DFT results

Compound & Symmetry & Method & Result \\
\hline
trigonal BaMnP$_2$S$_8$ & P$\bar{3}$ & r2SCAN+SOC & orbital moments (spins along c, Mn) -0.001 μB; orbital moments (spins along a, Mn) 0.006 μB \\
cubic LiGdPdSn & F$\bar{4}$3m & r2SCAN+SOC & orbital moments (spins along [1 −1 1], Gd) 0.001 μB; orbital moments (spins along [110], Gd) -0.003 μB \\
tetragonal VNiPt$_2$ & I4/mmm & r2SCAN+SOC & orbital moments (spins along [1 −1 0], V) 0.030 μB; orbital moments (spins along [1 −1 0], Ni) 0.001 μB \\
FeCo4Al5 & P4/mmm & r2SCAN+SOC & orbital moments (spins along c, Fe) 0.042 μB; orbital moments (spins along a, Fe) 0.046 μB \\
tetragonal NbFe$_2$Ni$_9$ & P4/mmm & r2SCAN+SOC & orbital moments (spins along c, Fe) 0.055 μB; orbital moments (spins along a, Fe) 0.054 μB \\
tetragonal Co$_4$PdPt$_4$ & I4/mmm & r2SCAN+SOC & orbital moments (spins along c, Co) 0.072 μB; orbital moments (spins along c, Pd) 0.017 μB; orbital moments (spins along c, Pt) 0.071 μB; orbital moments (spins along a, Co) 0.066 μB; orbital moments (spins along a, Pd) 0.011 μB; orbital moments (spins along a, Pt) 0.075 μB \\
tetragonal Ti$_2$Nb$_2$Co & I4/mmm & r2SCAN+SOC & orbital moments (spins along c, Ti) -0.013 μB; orbital moments (spins along a, Ti) -0.014 μB \\
tetragonal Ta$_4$FeNi & P4/mcc & r2SCAN+SOC & orbital moments (spins along c, Ta) -0.007 μB; orbital moments (spins along c, Fe) 0.094 μB; orbital moments (spins along c, Ni) 0.012 μB \\